Simulation summary

According to RPBE ΔSCF on r2SCAN+rVV10 geometries, a surface Al atom (bonded to 6 Ni and 2 Al, and to Cl of the adsorbate; 0.2 Å above the adsorbate-free surface's top heavy atom; one of 2 alike) beside intact adsorbed InCl3 on bare NiAl (110) substrate (coverage 1.08 × 10¹⁴ cm⁻²) (remark: its lab check passed, but had no case like this) has a core-level Al 2p3/2 binding-energy shift (relative to the substrate's own line) of 0.46 eV.

At the HSE06 ΔSCF on r2SCAN+rVV10 geometries level, a surface Al atom (bonded to F and 3 O, and to N of the adsorbate; 1.5 Å below the adsorbate-free surface's top heavy atom) beside intact adsorbed SiMe3(NMe2) on amorphous Al2O3 with 7.2 F per nm² (coverage 0.90 per nm²) (remark: its lab check passed, but had no case like this; one small patch, and a learned potential made the glass; the surface is metastable, as it has a lower form; a bond of the surface opens) shows a core-level Al 2p3/2 binding-energy shift (relative to the substrate's own line) of 0.53 eV.

According to PBEsol ΔSCF on r2SCAN+rVV10 geometries, a surface Al atom (bonded to 3 N, and to C of the adsorbate; 0.2 Å above the adsorbate-free surface's top heavy atom) beside reacted SiMe4 (split into C3H9Si (on Al and N) and CH3 (on Al)) on bare AlN (10-10) substrate (coverage 1.08 × 10¹⁴ cm⁻²) (remark: its lab check passed, but had no case like this; other products may be lower) has a core-level Al 2p3/2 binding-energy shift (relative to the substrate's own line) of 0.30 eV.

According to PBEsol ΔSCF on r2SCAN+rVV10 geometries, a surface Al atom (bonded to 6 Ru and Al, and to O of the adsorbate; 0.1 Å above the adsorbate-free surface's top heavy atom; one of 2 alike) beside intact adsorbed Si(OEt)4 on bare RuAl (110) substrate (coverage 1.00 × 10¹⁴ cm⁻²) (remark: its lab check passed, but had no case like this; at best metastable, as a reacted form is lower) has a core-level Al 2p3/2 binding-energy shift (relative to the substrate's own line) of 0.56 eV.

At the r2SCAN ΔSCF on r2SCAN+rVV10 geometries level, an Al atom (bonded to 3 C, and to O of the surface) of intact adsorbed AlMe3 on amorphous SiO2 with a surface Si-CH3 density of 4.1 nm⁻² (coverage 0.69 × 10¹⁴ cm⁻²) (remark: not checked against measurements; one small patch, and a learned potential made the glass; at best metastable, as a reacted form is lower) shows a core-level Al 2p3/2 binding-energy shift (relative to Al bonded to 3 C in gaseous AlMe3) of -2.04 eV, an initial-state part of the Al 2p3/2 shift (relative to Al bonded to 3 C in gaseous AlMe3) of -1.15 eV and a final-state (screening) part of the Al 2p3/2 shift (relative to Al bonded to 3 C in gaseous AlMe3) of -0.89 eV.